First-principles data

compound	system	theory	remark	ΔE_seg, most stable site, referenced to the like site in bulk Al3Sc (negative for binding) [eV]
Σ5 (210)[001] symmetric tilt grain boundary of Cu3Au-type Al3Sc with substitutional P on Sc sites	boundary loaded with 0.89 solute atoms per nm²	r2SCAN	not checked against measurements	-1.46